free-standing 2H-MoSe$_{2}$ monolayer with Zn at the Mo site; rev-vdW-DF2 (remark: not checked against measurements); formation energy of the neutral defect relative to bulk hcp Zn and bulk bcc Mo 4.51 eV
Si, substitutional zinc atom paired with a substitutional arsenic atom, charge +1, spin 1, about C3v symmetry, nucleus: Si with 4 Si at 2.36 to 2.37 Å, 5.94 Å from the atom with the most spin, mean of 6 alike; DD-PBE0 on HSE06 geometries (remark: the ground state is unsure; probably depends on the cell's size; the isotropic part lacks core polarization); isotropic HFCC of ²⁹Si -3.22 MHz; ²⁹Si anisotropic hyperfine parameter b (with A∥ = a + 2b) -2.09 MHz
amorphous InGaZnO4, In atom (with a share of the trapped electrons; neighbours O at 2.17, 2.28 and 2.34 Å; nearest metal In at 2.97 Å; 3.02 Å from the defect) at interstitial H (charge -1; as a hydroxyl; nearest metals Ga at 2.5 Å, Ga at 2.5 Å, Ga at 2.8 Å, Ga at 2.9 Å and In at 3.0 Å); LAK ΔSCF on r2SCAN geometries (remark: not checked against measurements; a learned potential made the glass; metals trap two of the electrons, and in HSE06 such forms are almost never as stable as charge +1; includes a lasting rearrangement of the glass; without the cell's charged background, about 0.2 eV higher per unit of positive charge); core-electron binding energy shift ΔCEBE of In 3d from the In mean in the defect-free film 0.00 eV
HfI$_{4}$ precursor or reactant on a fluorinated monoclinic HfO$_{2}$($\bar{1}$11) surface with 18.3 fluorine atoms per nm², 0.76 intact molecules per nm²; r2SCAN+rVV10 (remark: the surface is metastable, as it has a lower form; at best metastable, as a reacted form is lower in r2SCAN+rVV10; a bond of the surface opens); surface deformation energy 1.94 eV; adsorbate distortion energy 1.56 eV; interaction energy of adsorbate and substrate frozen in their adsorbed geometries -4.50 eV; nonlocal correlation contribution to the adsorption energy (dispersion) -0.77 eV; change in zero-point vibrational energy on adsorption 0.02 eV; highest-frequency harmonic mode of the adsorbate 222 1/cm
surface reaction AlH(N(CH$_{3}$)$_{2}$)(ads) → Al(N(CH$_{3}$)$_{2}$)(ads) + H(ads) on RhAl(110) with Al/Rh termination; r2SCAN+rVV10//rev-vdW-DF2 (remark: the same calculation in rev-vdW-DF2 missed its lab check); E$_{a}$ from the adsorbed reactant 0.04 eV
splitting of SiH$_{2}$CH$_{3}$* into co-products CH$_{3}$* and SiH$_{2}$* on the (0001) face of ruthenium; harmonic transition-state theory on rev-vdW-DF2 (remark: this method missed its lab check on barriers; the barrier may be far too high, as the path may not begin at the reactant's lowest pose); base-10 logarithm of the per-site reverse rate constant in s⁻¹ at 300 °C and unit coverages 6.4
gas-phase complex formed between TiF$_{4}$ and HN(CH$_{3}$)$_{2}$ before protolysis releases HF and leaves Ti(N(CH$_{3}$)$_{2}$)F$_{3}$, in the singlet electronic state; ωB97X-D3(BJ); entropy change from the isolated reactants at 298 K and 1 bar -157.3 J/(mol K); q$_{Hirshfeld}$ (first reactant fragment) -0.27 e
protolytic elimination of HCl from ZnCl$_{2}$ + N$_{2}$H$_{4}$ to form Zn(NH$_{2}$NH)Cl in the gas phase; PW6B95-D3(BJ)//ωB97X-D3(BJ); enthalpy of reaction at 298 K 113.4 kJ mol⁻¹
VSi$_{2}$ [P6$_{2}$22], antisite silicon on the vanadium sublattice; LAK + defect scattering theory (remark: not checked against measurements; only the initial slope, as a whole at.% may add far less); direction-averaged residual resistivity per atomic percent in the dilute limit 66.4 μΩ cm per at.%
the Pd adatom on Pd-terminated Fe2P-type Pd2Si(10-11), ideal cut, lowest-energy termination; DFT-PBEsol (remark: not checked against measurements; the crystal distorts easily, so it may depend on the cell); ΔE$_{f}$^eff vs. stoichiometric bulk at 300 °C 0.13 eV
HfSiO$_{4}$ (amorphous), one He atom; rev-vdW-DF2 on r2SCAN+rVV10 geometries (remark: not checked against measurements; a learned potential made the glass); energy of solution at the energetically preferred site (w.r.t. the free gas, negative means bound, median of 5 model cells) -0.06 eV
hydroxylated (101) face of α-cristobalite SiO$_{2}$ with 4.9 OH nm⁻² present as single silanols, band of the Mo-O stretch of O bonded to Mo and Si (mixed with the Si-O stretch of O bonded to Mo and Si; one mode per cell) at the reacting site before the step O-MoCl4* + H2O → O-MoCl3(OH)* + HCl (earlier: MoCl5 binds at O-H and loses Cl as HCl), 1.6 nm² per periodic cell; DFT-PBEsol (remark: not checked against measurements); integrated IR absorption intensity per cell, polarised along the surface normal 470 km/mol
amorphous InGaZnO_x (In/Ga/Zn molar ratio 2/1/2), Zn atom (bonded to 4 O; 3.58 Å from the defect) at an O vacancy holding one H (charge +1; as H on metal; the missing O was bonded to 3 In and 1 Zn; nearest metals Zn at 1.8 Å, In at 2.2 Å, In at 2.4 Å, In at 2.6 Å and In at 3.2 Å); LAK on r2SCAN geometries (remark: such values missed their lab check; a learned potential made the glass); ⁶⁷Zn C_Q -26.8 MHz
12.5 cat.% Y + 6.25 cat.% Ti co-doped tetragonal HfO$_{2}$ (P42/nmc) with compensating O vacancies on 3.12% of O sites, fully relaxed, single Hf$_{26}$Y$_{4}$Ti$_{2}$O$_{62}$ SQS; r2SCAN+rVV10 (remark: this method missed its lab check; the tetragonal cell is distorted, and is tetragonal only on average); mean static relative permittivity at constant strain 28.9; smallest eigenvalue of the static ε$_{r}$ tensor at zero strain change 25.5; ε$_{2}$^S (static, ε$_{1}$^S ≤ ε$_{2}$^S ≤ ε$_{3}$^S, principal values) 28.2; maximum principal value of the clamped static dielectric tensor (constant strain) 33.1
RuAl [Pm$\bar{3}$m], substitutional fluorine on the aluminum site; LAK + defect scattering theory (remark: not checked against measurements); dρ_0/dc (c → 0) 6.69 μΩ cm per at.%
H_i point defect near the interface of a-HfO$_{2}$ on a-InGa$_{3}$Zn$_{2}$O$_{8}$, d = 3.8 Å from interface 2 into a-HfO$_{2}$, bonding: 1 O (q = +1), 3 Hf (q = -1); TASK (remark: one site in one model; shallow levels aren't counted); stable defect charge from VBM to CBM of amorphous InGa$_{3}$Zn$_{2}$O$_{8}$ 1 e
gaseous BCl(NCO), name: chloro(isocyanato)boron; ωB97M-V//ωB97X-D3(BJ) (remark: not checked against measurements); adiabatic IE 6.79 eV
abstraction GaF$_{3}$(g) + H(g) → GaF$_{2}$(g) + HF(g); PBE0-D3(BJ)//ωB97X-D3(BJ) (remark: the same calculation in ωB97M-V missed its lab check on activation energies); H(TS) − H(separated reactants) at 298 K on the doublet (S = 1/2) surface 14.6 kJ mol⁻¹
atomic Cl adsorbate on the Cu(111) slab, Cl coverage 2.0 atoms/nm², lowest-energy site; BEEF-vdW on rescaled rev-vdW-DF2 geometries (remark: the same calculation in rev-vdW-DF2 missed its lab check on pure metals); adsorption energy (Cl taken from gaseous HCl minus ½ H2, negative if exothermic) -0.99 eV
the gas-phase dissociative electron attachment e⁻ + InH2(NHtBu) → InH(NHtBu) + H⁻; PBE0-D3(BJ)//ωB97X-D3(BJ) (remark: not checked against measurements); thermochemical onset at 0 K 2.33 eV
model 3 of the SiO$_{2}$/Si(001) interface, O atom (bonded to 2 Si at 1.60 Å with an angle of 163°; 5.5 Å from the defect's centre; 3.6 Å into the amorphous SiO2 from the interface) at interstitial H (charge +1; 4.8 Å into the amorphous SiO2 from the interface) in a stack; PBEsol ΔSCF on HSE06 geometries (remark: atoms' shifts narrowly missed their lab check; one small model of the interface); O 1s binding energy shift relative to the average inside the defect-free amorphous SiO$_{2}$ 0.47 eV; O 1s ΔBE (initial-state part, ref. mean BE inside a-SiO$_{2}$ without the defect) 0.50 eV; O 1s binding energy shift arising from final-state effects, relative to the average line inside the amorphous SiO$_{2}$ in the absence of the defect -0.03 eV
clean (110) surface of molybdenum, reaction Mo(cht)(CO)3 → Mo(cht)(CO)2* + CO* (Mo(cht)(CO)3 = tricarbonyl(cycloheptatriene)molybdenum) at a full inhibitor layer of aniline (bound by aniline → C6H6N* + ½ H2; 2.6 per nm²), less one molecule per cell,, in-plane cell area 1.54 nm², pressure of the gas 10 Pa; transition-state theory on r2SCAN+rVV10 (remark: not checked against measurements; a spectator ligand has slipped on or left its metal; an unconfirmed saddle; the product can fall back, so it assumes a further step that takes 1 s; with estimated vibrations); log10 of the net rate per site in s⁻¹ at 150 °C, ignoring competing reactions -12.2; log10 of the net rate per site in s⁻¹ at 250 °C, ignoring competing reactions -9.8; log10 of the net rate per site in s⁻¹ at 350 °C, ignoring competing reactions -8.1
2L-PtS$_{2}$ (antiparallel, AbC AcB → AbC BaC sliding), under a normal load of 2 GPa, stacking sequence read from the bottom, uppercase = anion; rev-vdW-DF2 (remark: the same calculation in r2SCAN+rVV10 missed its lab check; sensitive to the choice of valence shells); width of a shear domain wall in the Frenkel–Kontorova model 2.28 nm
Al [Fm-3m], free-standing 1.15 nm thick (111) film, 5 atomic layers, with 7.3 H atoms/nm² adsorbed in an ordered layer on the top face; RPBE on rescaled r2SCAN geometries (remark: not checked against measurements); E$_{ads}$ per H atom (vs. ½ H$_{2}$, negative = exothermic, ZPE excluded) 0.36 eV
bare TiN(100), reaction [CH3S]* + Ru(EtCp)2 → EtCp* + [CH3S]Ru(EtCp) (Ru(EtCp)2 = bis(ethylcyclopentadienyl)ruthenium) at a full inhibitor layer of methanethiol (bound by MeSH → CH3S* + ½ H2; 6.2 per nm²), 1.78 nm² cell; optB88-vdW//r2SCAN+rVV10 (remark: not checked against measurements; from a constrained structure, not a true saddle); ΔE$_{TS}$ (vs. separated reactants) 5.25 eV; ΔE‡ (from the adsorbed state) 6.16 eV
amorphous InGaZnO_x (In/Ga/Zn molar ratio 5/1/3), O atom (bonded to 2 In and 1 Ga; 2.87 Å from the defect) at an O vacancy holding one H (charge +1; as H on metal; the missing O was bonded to 2 In and 1 Zn; nearest metals In at 2.1 Å, In at 2.1 Å, Zn at 2.2 Å, In at 3.2 Å and Zn at 3.2 Å); LAK on r2SCAN geometries (remark: such values missed their lab check; a learned potential made the glass); C_Q(¹⁷O) 3.83 MHz
polar orthorhombic (Pca21) ZrO2 with Y on 6.25% of the cation sites, Ce on 3.12% of the cation sites and compensating vacancies on 1.56% of the O sites, stress-free, one quasi-random Zr29Y2CeO63 cell, single domain, axis 1 the long one and 3 along the polarization as counted from fluorite; DFT-PBEsol (remark: not checked against measurements); piezoelectric strain constant d$_{33}$ -2.3 pm/V; piezoelectric strain constant d$_{31}$ -0.7 pm/V; piezoelectric strain constant d$_{32}$ -3.4 pm/V; piezoelectric strain constant d$_{15}$ -1.7 pm/V; piezoelectric strain constant d$_{24}$ 10.7 pm/V; d33,f piezo coefficient of a clamped thin film (c-axis direction) -3.77 pm/V
entrance-channel complex for gas-phase MoOF$_{4}$ + Si(OH)(NH$_{2}$)$_{3}$ → MoO(OSi(NH$_{2}$)$_{3}$)F$_{3}$ + HF, singlet; second reactant: a molecular model of a silanol on nitride; surface modeled: silicon nitride; PW6B95-D3(BJ)//ωB97X-D3(BJ) (remark: not checked against measurements); enthalpy at 298 K with respect to the infinitely separated reactants -99.4 kJ mol⁻¹
the aqueous cleavage of the Si-O bond of Si(OH)3-OZr(OH)3 (a cluster model of a silicate of Zr) by F⁻, 3 further explicit waters, etchant at 1 mol/L, associative path; ωB97M-V/SMD//B3LYP-D4 (remark: this method missed its lab check; the metal has fewer neighbors than in many solids, so may react far more easily than its film; the metal may hold too few waters; forms with a further bridge, which can be much lower, were left out); activation free energy at 25 °C (largest rise from the reactants or any earlier minimum) 68.0 kJ mol⁻¹; log10 of the per-bond transition state theory rate in s⁻¹ at 25 °C in 1 M etchant 0.9
NiSi$_{2}$(132), fluorite structure, unreconstructed, terrace ending in a whole Si-Ni-Si layer, vicinal to (111), lowest-energy edge termination in PBEsol at midway chemical potentials, whose least coordinated atom is Si with 5 neighbours, stoichiometric; LDA on rescaled PBEsol geometries (remark: not checked against measurements); E$_{surf}$ 1.56 J/m^2
a free-standing (100) film of 4 cation layers cut from polar orthorhombic (Pca21) ZrO2, polar axis c, bare; r2SCAN+rVV10 (remark: not checked against measurements); bulk energy difference ΔE, parent phase minus monoclinic (P21/c) phase 34.8 meV per cation
dangling bond of N3≡Ga• type near the SiO$_{2}$ interface with both polar faces of Al$_{0.25}$Ga$_{0.75}$N, 0.6 Å into the Al0.25Ga0.75N from interface 1, the metal face, (0001), of Al0.25Ga0.75N against SiO2, total charge 0, reaction: among the atoms of Ga• + HF, a step that breaks O-H and forms O-H; HISS (remark: one path at one site in one model; the reactants have a lower arrangement; not checked against measurements); initial-state energy relative to the isolated neutral dangling bond and gas-phase HF -1.05 eV